r2SCAN predicts that Cr_{Fe} (9-fold site) in Fe3Al4 (I4/mmm) (1 in 15) (remark: doubtful: it includes the strain energy of another functional's geometry) has an energy of substitution of -0.41 eV.